monoclinic arsenic triselenide (P2₁/c, monoclinic), gold incorporated on the arsenic sublattice, 4e Wyckoff site, 3 Se neighbours, mean distance 2.43 Å / HSE06 hybrid DFT (remark: spin-orbit coupling matters here, and is left out; less sure for a partly filled d or f shell; a lower state may be missing) / E(0/2+) - E_VBM: 0.48 eV / E_CBM - E(0/2+): 1.56 eV / acceptor ionization energy (1−/0): 0.82 eV / E_CBM - E(1−/0): 1.22 eV
N–H scission of adsorbed N,N'-dimethylacetamidine to adsorbed N,N'-dimethylacetamidinate and adsorbed H on Co/Si-terminated CoSi₂(110), HMe-amd: N,N'-dimethylacetamidine, Me-amd: N,N'-dimethylacetamidinate / harmonic transition-state theory on r²SCAN+rVV10//rev-vdW-DF2 (remark: the same calculation in rev-vdW-DF2 missed its lab check on barriers) / log₁₀ of the forward rate constant k_f (s⁻¹) at 200 °C: 7.6 / log₁₀ of the forward rate constant k_f (s⁻¹) at 300 °C: 8.7 / log₁₀ of the forward rate constant k_f (s⁻¹) at 400 °C: 9.5 / log10 of the site-normalized backward rate constant in s⁻¹ at unit coverages, 300 °C: 4.0 / base-10 logarithm of the reactive sticking coefficient at 300 °C: 0.0